ZnTe, doped with 10^18.8 cm⁻³ P, grown at 1000 °C with anion share 0.3; HSE (33% exact exchange) defect energies in mass action (remark: in holes, at the solubility limit); log10 of the doping limit per cubic centimeter: 19.55